Simulation summary

Formula  System  Functional  Lowest ω_opt(Γ) (< 0 if imaginary) [1/cm]
orthorhombic RuB₂  sheared by +2.25% between the [001] and [100] axes  PBEsol  139.9